Calculated properties

| Compound | Symmetry | Method | Rigidity modulus [GPa] | Elastic modulus [GPa] |
|---|---|---|---|---|
| Bi2Te3-type In2Te3 | - | r2SCAN+rVV10 | 17 | 43 |
| Hf3Sc5N8 | R-3m | DFT-r2SCAN | 184 | 439 |
| In2CuAsS2 | I-4m2 | DFT-r2SCAN | 27 | 70 |
| GaSr3N3 | P6_3/m | DFT-r2SCAN | 41 | 103 |
| V4Sr4O11 | Cmmm | DFT-r2SCAN | 92 | 230 |
| Ni3Zn3Bi4O16 | P2_1/c | r2SCAN+U | 51 | 132 |
| FeLi3F6 | R-3 | DFT-r2SCAN | 19 | 51 |
| Ho5Pt2Bi | I4/mcm | r2SCAN+rVV10 | 27 | 71 |
| orthorhombic CuSrO2 | - | r2SCAN+U | 48 | 125 |
| BiYLa | P4/nmm | DFT-r2SCAN | 28 | 71 |
| Cu3Ca2SbO6 | R-3c | DFT-r2SCAN | 38 | 100 |
| Y3Au7Si4 | C2/m | DFT-r2SCAN | 45 | 121 |